Calculated properties

| Crystal | System | Theory | Calculated bandgap energy [eV] |
|---|---|---|---|
| Pt2SSe3 | nanosheet | DFT-LDA | 1.4 |